Calculated properties

When amorphous Ag20Sb16Ge8Te56 is calculated with r2SCAN+rVV10 (remark: a learned potential made the glass), the density is 6.379 g/cm^3, the Young's modulus E is 28.5 GPa, the mean coordination number (MCN) is 3.67, the average bond length is 2.845 angstrom and the formation energy is 0.0114 eV/atom.
When a-Ge40As24Se36 (at.%) is calculated with r2SCAN+rVV10 (remark: a learned potential made the glass), the density is 4.738 g/cm^3, the Young's modulus E is 33.4 GPa, the mean coordination number (MCN) is 3.03, the average bond length is 2.455 angstrom and the formation energy is -0.0557 eV/atom.
When a-Ge40Si11Te16.2Se32.8 (at.%) is calculated with a learned potential, the density is 4.494 g/cm^3, the number of atoms per unit volume is 34.39 atoms/nm³ and the average CN is 3.057.
When a-Ge17Si10As19Te54 (at.%) is calculated with r2SCAN+rVV10 (remark: a learned potential made the glass), the density is 5.039 g/cm^3, the Young's modulus E is 22.0 GPa, the mean coordination number (MCN) is 2.73, the average bond length is 2.587 angstrom and the formation energy is 0.0523 eV/atom.
We ran r2SCAN+rVV10 on a-Ge21Si6Se73 (at.%) (remark: a learned potential made the glass) and found that its density is 3.957 g/cm^3, its Young's modulus E is 13.0 GPa, its mean coordination number (MCN) is 2.55, its average bond length is 2.359 angstrom and its formation energy is -0.193 eV/atom.
When amorphous In70Al16W14 oxide is calculated with r2SCAN+rVV10 (remark: a learned potential made the glass), the density is 6.507 g/cm^3, the Young's modulus E is 97.6 GPa, the average cation coordination is 5.45, the average bond length is 2.070 angstrom and the formation energy is -2.08 eV/atom.
When amorphous Ge21Sb10Se60Te9 is calculated with r2SCAN with HSE06's shift (remark: a learned potential made the glass), the index of refraction at 1550 nm is 2.728.
We ran r2SCAN+rVV10 on a-(SiO2)0.72(MgO)0.28 (remark: a learned potential made the glass) and found that its density is 2.496 g/cm^3, its Young's modulus E is 77.4 GPa, its average cation coordination is 4.13, its average bond length is 1.742 angstrom and its formation energy is -2.96 eV/atom.
We ran r2SCAN+rVV10 on amorphous La88Al12 oxide (remark: a learned potential made the glass) and found that its density is 6.004 g/cm^3, its Young's modulus E is 84.4 GPa, its average cation coordination is 6.20, its average bond length is 2.406 angstrom and its formation energy is -3.62 eV/atom.
When a-Si0.53Mg0.47O0.749N0.521 is calculated with r2SCAN with HSE06's shift (remark: a learned potential made the glass), the computed Tauc-plot optical bandgap is 4.85 eV and the index of refraction at 633 nm is 1.774.
We ran r2SCAN meta-GGA on a-(In2O3)0.54(Ga2O3)0.25(Al2O3)0.21 (remark: a learned potential made the glass) and found that its dielectric constant κ (static) is 13.4.
We ran r2SCAN meta-GGA on a-(SiO2)0.795(B2O3)0.175(Al2O3)0.03 (remark: a learned potential made the glass) and found that its dielectric constant κ (static) is 3.79.
When a-(Al2O3)0.6(SiO2)0.4 is calculated with HSE06 hybrid DFT (remark: a learned potential made the glass), the computed bandgap with tail states is 5.46 eV.
When amorphous Sb41Ge5Te54 is calculated with r2SCAN with HSE06's shift (remark: a learned potential made the glass; this method failed a lab check: Tauc gap, between like materials), the computed Tauc-plot optical bandgap is 0.635 eV.
We ran r2SCAN with HSE06's shift on a-(ZnO)0.773(Ga2O3)0.227 (remark: a learned potential made the glass) and found that its index of refraction at 633 nm is 1.960.
When a-(Bi2O3)0.472(Ta2O5)0.154(TiO2)0.081(TeO2)0.293 is calculated with r2SCAN with HSE06's shift (remark: a learned potential made the glass), the computed Tauc-plot optical bandgap is 3.71 eV and the index of refraction at 633 nm is 2.317.